DFT results

When an O atom (bonded to 3 Ga; 2.16 Å from the defect) at an O vacancy (charge +2; the missing O was bonded to 3 Ga; nearest metals Ga at 2.2 Å, Ga at 2.3 Å, Ga at 2.4 Å, Ga at 2.9 Å and Ga at 3.3 Å) in non-crystalline Ga-Zn oxide of metal composition Ga:Zn = 5:1 is calculated with r2SCAN (remark: such values missed their lab check; a learned potential made the glass), the quadrupole coupling C_Q of ¹⁷O is 6.19 MHz and the field-gradient asymmetry η is 0.38.